thallium bismuth ditelluride in No. 166, temperature: 300 / Boltzmann equation in PET-MAD, on a structure that the potential relaxed and DFT didn't / mean lattice thermal conductivity at 300 K by the Boltzmann equation in a learned potential 0.98 W/(m K) / lattice thermal conductivity in its best direction at 300 K by the Boltzmann equation in a learned potential 1.03 W/(m K) / lattice thermal conductivity in its worst direction at 300 K by the Boltzmann equation in a learned potential 0.89 W/(m K) / ratio of the best direction's lattice thermal conductivity to the worst's at 300 K by the Boltzmann equation in a learned potential 1.16 / mean lattice thermal conductivity with one isotope of each element at 300 K by the Boltzmann equation in a learned potential 0.98 W/(m K) / mean width of the phonons, as a share of their frequency, at 300 K by the Boltzmann equation in a learned potential 5.44 %
AlSiPN4 in R-3, temperature: 300, grain: 20 / Boltzmann equation in PET-MAD, on a structure that the potential relaxed and DFT didn't / mean lattice thermal conductivity at 300 K by the Boltzmann equation in a learned potential 46.20 W/(m K) / lattice thermal conductivity in its best direction at 300 K by the Boltzmann equation in a learned potential 61.33 W/(m K) / lattice thermal conductivity in its worst direction at 300 K by the Boltzmann equation in a learned potential 38.63 W/(m K) / ratio of the best direction's lattice thermal conductivity to the worst's at 300 K by the Boltzmann equation in a learned potential 1.59 / mean lattice thermal conductivity with one isotope of each element at 300 K by the Boltzmann equation in a learned potential 46.36 W/(m K) / mean width of the phonons, as a share of their frequency, at 300 K by the Boltzmann equation in a learned potential 0.35 %
CdHgS4Zn2 in No. 160, temperature: 300 / Boltzmann equation in PET-MAD, on a structure that the potential relaxed and DFT didn't / mean lattice thermal conductivity at 300 K by the Boltzmann equation in a learned potential 1.45 W/(m K) / mean lattice thermal conductivity with one isotope of each element at 300 K by the Boltzmann equation in a learned potential 1.48 W/(m K) / mean width of the phonons, as a share of their frequency, at 300 K by the Boltzmann equation in a learned potential 5.60 % / share of the lattice thermal conductivity that is tunnelling between modes at 300 K by the Boltzmann equation in a learned potential 8.83 % / share of the heat-carrying phonons' scattering that is by four-phonon collisions at 300 K by the Boltzmann equation in a learned potential 19.6 % / free path beyond which half of the heat is carried at 300 K by the Boltzmann equation in a learned potential 8.6 nm
CdGa2P4Si in No. 82, temperature: 300 / Boltzmann equation in PET-MAD, on a structure that the potential relaxed and DFT didn't / mean lattice thermal conductivity at 300 K by the Boltzmann equation in a learned potential 18.34 W/(m K) / lattice thermal conductivity in its best direction at 300 K by the Boltzmann equation in a learned potential 19.71 W/(m K) / lattice thermal conductivity in its worst direction at 300 K by the Boltzmann equation in a learned potential 15.61 W/(m K) / ratio of the best direction's lattice thermal conductivity to the worst's at 300 K by the Boltzmann equation in a learned potential 1.26 / mean lattice thermal conductivity with one isotope of each element at 300 K by the Boltzmann equation in a learned potential 18.96 W/(m K) / mean width of the phonons, as a share of their frequency, at 300 K by the Boltzmann equation in a learned potential 0.81 %
Mg3WO6 in R3, temperature: 300 / Boltzmann equation in PET-MAD, on a structure that the potential relaxed and DFT didn't / mean lattice thermal conductivity at 300 K by the Boltzmann equation in a learned potential 6.44 W/(m K) / lattice thermal conductivity in its best direction at 300 K by the Boltzmann equation in a learned potential 6.61 W/(m K) / lattice thermal conductivity in its worst direction at 300 K by the Boltzmann equation in a learned potential 6.10 W/(m K) / ratio of the best direction's lattice thermal conductivity to the worst's at 300 K by the Boltzmann equation in a learned potential 1.08 / mean lattice thermal conductivity with one isotope of each element at 300 K by the Boltzmann equation in a learned potential 6.49 W/(m K) / mean width of the phonons, as a share of their frequency, at 300 K by the Boltzmann equation in a learned potential 1.77 %
As2MgSeSnZn in No. 44, temperature: 300 / Boltzmann equation in PET-MAD, on a structure that the potential relaxed and DFT didn't / mean lattice thermal conductivity at 300 K by the Boltzmann equation in a learned potential 14.89 W/(m K) / lattice thermal conductivity in its best direction at 300 K by the Boltzmann equation in a learned potential 19.01 W/(m K) / lattice thermal conductivity in its worst direction at 300 K by the Boltzmann equation in a learned potential 9.97 W/(m K) / ratio of the best direction's lattice thermal conductivity to the worst's at 300 K by the Boltzmann equation in a learned potential 1.91 / mean lattice thermal conductivity with one isotope of each element at 300 K by the Boltzmann equation in a learned potential 15.43 W/(m K) / mean width of the phonons, as a share of their frequency, at 300 K by the Boltzmann equation in a learned potential 0.83 %
CuAgP4 in P21, temperature: 300 / Boltzmann equation in PET-MAD, on a structure that the potential relaxed and DFT didn't / mean lattice thermal conductivity at 300 K by the Boltzmann equation in a learned potential 0.84 W/(m K) / lattice thermal conductivity in its best direction at 300 K by the Boltzmann equation in a learned potential 0.98 W/(m K) / lattice thermal conductivity in its worst direction at 300 K by the Boltzmann equation in a learned potential 0.57 W/(m K) / ratio of the best direction's lattice thermal conductivity to the worst's at 300 K by the Boltzmann equation in a learned potential 1.71 / mean lattice thermal conductivity with one isotope of each element at 300 K by the Boltzmann equation in a learned potential 0.84 W/(m K) / mean width of the phonons, as a share of their frequency, at 300 K by the Boltzmann equation in a learned potential 4.20 %
O8Ta2Te in No. 14, temperature: 300 / Boltzmann equation in PET-MAD, on a structure that the potential relaxed and DFT didn't / mean lattice thermal conductivity at 300 K by the Boltzmann equation in a learned potential 12.47 W/(m K) / lattice thermal conductivity in its best direction at 300 K by the Boltzmann equation in a learned potential 16.98 W/(m K) / lattice thermal conductivity in its worst direction at 300 K by the Boltzmann equation in a learned potential 6.53 W/(m K) / ratio of the best direction's lattice thermal conductivity to the worst's at 300 K by the Boltzmann equation in a learned potential 2.60 / mean lattice thermal conductivity with one isotope of each element at 300 K by the Boltzmann equation in a learned potential 12.60 W/(m K) / mean width of the phonons, as a share of their frequency, at 300 K by the Boltzmann equation in a learned potential 1.43 %
Mg5S4Se in No. 119, temperature: 300, grain: 20 / Boltzmann equation in PET-MAD, on a structure that the potential relaxed and DFT didn't / mean lattice thermal conductivity at 300 K by the Boltzmann equation in a learned potential 19.51 W/(m K) / lattice thermal conductivity in its best direction at 300 K by the Boltzmann equation in a learned potential 23.10 W/(m K) / lattice thermal conductivity in its worst direction at 300 K by the Boltzmann equation in a learned potential 12.32 W/(m K) / ratio of the best direction's lattice thermal conductivity to the worst's at 300 K by the Boltzmann equation in a learned potential 1.88 / mean lattice thermal conductivity with one isotope of each element at 300 K by the Boltzmann equation in a learned potential 20.76 W/(m K) / mean width of the phonons, as a share of their frequency, at 300 K by the Boltzmann equation in a learned potential 0.62 %
AgBa4Hf4Nb4O24Rb3 in No. 215, temperature: 300 / Boltzmann equation in PET-MAD, on a structure that the potential relaxed and DFT didn't / mean lattice thermal conductivity at 300 K by the Boltzmann equation in a learned potential 3.46 W/(m K) / lattice thermal conductivity in its best direction at 300 K by the Boltzmann equation in a learned potential 3.46 W/(m K) / lattice thermal conductivity in its worst direction at 300 K by the Boltzmann equation in a learned potential 3.46 W/(m K) / ratio of the best direction's lattice thermal conductivity to the worst's at 300 K by the Boltzmann equation in a learned potential 1.00 / mean lattice thermal conductivity with one isotope of each element at 300 K by the Boltzmann equation in a learned potential 3.48 W/(m K) / mean width of the phonons, as a share of their frequency, at 300 K by the Boltzmann equation in a learned potential 2.51 %
BaMgNiO8P2 in No. 146, temperature: 300 / Boltzmann equation in PET-OMat, on a structure that the potential relaxed and DFT didn't / mean lattice thermal conductivity at 300 K by the Boltzmann equation in a learned potential 2.72 W/(m K) / lattice thermal conductivity in its best direction at 300 K by the Boltzmann equation in a learned potential 3.43 W/(m K) / lattice thermal conductivity in its worst direction at 300 K by the Boltzmann equation in a learned potential 1.31 W/(m K) / ratio of the best direction's lattice thermal conductivity to the worst's at 300 K by the Boltzmann equation in a learned potential 2.62 / mean lattice thermal conductivity with one isotope of each element at 300 K by the Boltzmann equation in a learned potential 2.74 W/(m K) / mean width of the phonons, as a share of their frequency, at 300 K by the Boltzmann equation in a learned potential 2.16 %
BeCdTe2 in No. 160, temperature: 300 / Boltzmann equation in PET-MAD, on a structure that the potential relaxed and DFT didn't / mean lattice thermal conductivity at 300 K by the Boltzmann equation in a learned potential 7.98 W/(m K) / lattice thermal conductivity in its best direction at 300 K by the Boltzmann equation in a learned potential 8.36 W/(m K) / lattice thermal conductivity in its worst direction at 300 K by the Boltzmann equation in a learned potential 7.23 W/(m K) / ratio of the best direction's lattice thermal conductivity to the worst's at 300 K by the Boltzmann equation in a learned potential 1.16 / mean lattice thermal conductivity with one isotope of each element at 300 K by the Boltzmann equation in a learned potential 8.26 W/(m K) / mean width of the phonons, as a share of their frequency, at 300 K by the Boltzmann equation in a learned potential 1.43 %